Calculated properties

Within PET-OMAD-S (machine-learned potential), TiZn2Sb [P4/mmm] (remark: without LO-TO splitting) is found to have a top zone-centre optical mode of 237 cm-1.
Within r2SCAN, NaMnSe2 [I-4m2, #119] (remark: without LO-TO splitting) is found to have a top zone-centre optical mode of 268 cm-1.
Within HSE06, MgNb2Ni3 [P4/mmm] (-0.8% biaxial strain in the (001) plane) (remark: without LO-TO splitting) is found to have a top zone-centre optical mode of 286 cm-1.
Within HSE06, LaIr [R-3m, #166] (remark: without LO-TO splitting) is found to have a top zone-centre optical mode of 208 cm-1.